DFT (r2SCAN) run on fluorine incorporated in place of oxygen in an amorphous In-Zn-O network (In-to-Zn ratio of 1 to 2), at an O site originally bonded to Zn at 1.95 Å, In at 2.15 Å, In at 2.23 Å, Zn at 2.46 Å, In at 2.48 Å (remark: a learned potential made the glass; not checked against measurements; one site in one model) finished: energy of the oxygen vacancy filling reaction with half a molecule of F2 (defect charge +2 unfilled and +1 filled, Fermi level at the conduction band minimum, negative if favoured) = -3.77 eV